Computed values

amorphous InGaZnO4 with a low mass density of 5.53 g cm⁻³, Ga atom (bonded to 4 O at 1.80 to 1.89 Å) (the lower in coupling of 2 such), defect-free, quenched sample 5 by r2SCAN with semicore states (remark: such values missed their lab check; a learned potential made the glass) → gallium-71 quadrupolar coupling C_Q 22.7 MHz
In-Ga-Zn oxide (amorphous, 1:2:1 metal atomic ratio), Ga atom (bonded to 4 O; 3.19 Å from the defect) at interstitial H (charge -1; as a hydroxyl; nearest metals Zn at 2.5 Å, Zn at 2.5 Å, Zn at 2.5 Å, Ga at 3.2 Å and Ga at 3.2 Å) by r²SCAN (remark: such values missed their lab check; a learned potential made the glass; metals trap two of the electrons, and in HSE06 such forms are almost never as stable as charge +1; includes a lasting rearrangement of the glass) → gallium-71 quadrupolar coupling C_Q 10.5 MHz, asymmetry parameter of the nuclear quadrupole interaction 0.63
In-Ga-Zn oxide (amorphous, 1:3:6 metal atomic ratio), Ga atom (bonded to 4 O; 3.42 Å from the defect) at interstitial H (charge -1; as a hydroxyl; nearest metals Zn at 2.3 Å, Zn at 2.4 Å, Ga at 2.4 Å, Zn at 2.7 Å and Zn at 2.9 Å) by HSE06 on r2SCAN geometries (remark: such values missed their lab check; a learned potential made the glass; metals trap two of the electrons, and in HSE06 such forms are almost never as stable as charge +1) → gallium-71 quadrupolar coupling C_Q -19.9 MHz
amorphous In-Ga oxide (In:Ga = 1:1), Ga atom (bonded to 4 O; 3.34 Å from the defect) at interstitial H (charge -1; as a hydroxyl; nearest metals Ga at 2.6 Å, In at 2.6 Å, In at 2.6 Å, In at 2.7 Å and In at 3.2 Å) by LAK on r2SCAN geometries (remark: such values missed their lab check; a learned potential made the glass; it may ionize in a larger cell; metals trap two of the electrons, and in HSE06 such forms are almost never as stable as charge +1) → gallium-71 quadrupolar coupling C_Q -20.5 MHz